First-principles data

1. BiSbSe2Te, I substituting for Te in a sheet, 1 in 7: r2SCAN+D3(BJ)-ATM (remark: doubtful: it includes the strain energy of another functional's geometry) substitution energy E_sub 0.1 eV
2. GaAl4Sb5 (space group Cm), S_Sb center (next to 4 Al), 1/15 substitution: DFT (LDA) (remark: doubtful: it includes the strain energy of another functional's geometry) substitution energy E_sub -0.4 eV
3. ε-GaTe, Pb_Ga center (site 1 of 2), 1/16 substitution: DFT (LDA) (remark: doubtful: it includes the strain energy of another functional's geometry) substitution energy E_sub 1.3 eV
4. IrPdGe (space group P31m), Al substituting for Ge (next to 3 Ir and 6 Pd), 1 in 9: PET-MAD-S 1.6 (machine-learned potential) substitution energy E_sub -0.6 eV
5. WRuSi (space group P31m), Ge_Si center (3-fold site), 1/9 substitution: DFT-PBE (remark: doubtful: it includes the strain energy of another functional's geometry) substitution energy E_sub 1.1 eV
6. C, B substituting for C in a sheet, 1 in 32: PET-OMat-S+D3(BJ) (machine-learned potential) substitution energy E_sub 1.0 eV
7. HfTiB4 (space group P6/mmm), vanadium-for-titanium substitution, 1/4 substitution: DFT-r2SCAN substitution energy E_sub 1.2 eV
8. zincblende AlAs (space group F-43m), C_As center, 1/16 substitution: DFT-PBE substitution energy E_sub 2.0 eV
9. ZrCl3 (space group P63/mcm), Ti_Zr center, 1/6 substitution: PBE+D3(BJ) substitution energy E_sub 0.5 eV
10. YSc2InN4 (space group I4/mmm), Sn_Sc center, 1/8 substitution: DFT (LDA) (remark: doubtful: it includes the strain energy of another functional's geometry) substitution energy E_sub 5.3 eV
11. ferroelectric NaNO2, F_O center, 1/16 substitution: DFT-PBEsol substitution energy E_sub -0.1 eV
12. LaYTa2O8 (space group P2), Nb substituting for Ta (site 1 of 2), 1 in 4: DFT-PBEsol substitution energy E_sub 0.4 eV
13. Ti2SiGe (space group P2/m), Sb substituting for Ge, under +1.5% of biaxial strain in the (001) plane (on the ordered crystal's own axes), 1 in 6: PET-OMAD-S (machine-learned potential) substitution energy E_sub 0.6 eV
14. HfZr3CN3 (space group R3m), O_N center (site 2 of 3), 1/12 substitution: DFT-PBEsol substitution energy E_sub -1.6 eV
15. α-ThSi2-type LaSi2, Lu_La center, 1/10 substitution: PET-OMat-S (machine-learned potential) substitution energy E_sub 0.8 eV
16. TiTaNb2N4 (space group P3m1), Sb_Ta center, 1/4 substitution: DFT-PBEsol substitution energy E_sub 6.3 eV
17. SiAl7 (space group P4/mmm), Sn_Si center, 1/8 substitution: MACE-MPA-0 (machine-learned potential) substitution energy E_sub 0.4 eV
18. V3GeN (space group Cmcm), B_N center, 1/6 substitution: DFT (LDA) (remark: doubtful: it includes the strain energy of another functional's geometry) substitution energy E_sub 2.7 eV
19. LiCaP (space group P31m), Mg substituting for Li, 1 in 9: DFT-r2SCAN substitution energy E_sub 1.6 eV
20. WMoTe4 (space group P-6m2), In_Mo center, 1/4 substitution: PET-OMat-S (machine-learned potential) (remark: doubtful: it includes the strain energy of another functional's geometry) substitution energy E_sub 2.5 eV
21. gamma-Ge3N4 (space group Fd-3m), C_N center, 1/16 substitution: DFT (LDA) (remark: doubtful: it includes the strain energy of another functional's geometry) substitution energy E_sub 3.7 eV
22. Sn2S3Se (space group Ima2), Sb substituting for Se, 1 in 4: PBE+D3 (remark: doubtful: it includes the strain energy of another functional's geometry) substitution energy E_sub 1.4 eV
23. In2GaP3 (space group I-4m2), Mg_Ga center, at a (001) biaxial strain of -1% (ordered structure's axes), site fraction 1/5: DFT-PBEsol substitution energy E_sub 0.5 eV
24. PtAu4 (space group R-3m), Zn substituting for Pt, 1 in 7: DFT-PBEsol substitution energy E_sub -0.8 eV